Calculated properties

We ran HSEsol on GeSb2Se4 (space group R3m) (remark: doubtful: the step to a band edge, which was taken from another method's bands, may not hold here) and found that its computed band gap is 0.16 eV.

When AlBIn2N4 (space group I-4) (biaxially strained by +2% in the (001) plane) is calculated with PET-MAD-S 1.6 (machine-learned potential), the energy relative to the unstrained cell is 6.569 meV/atom and the mean in-plane stress, positive in tension is 4.631 GPa.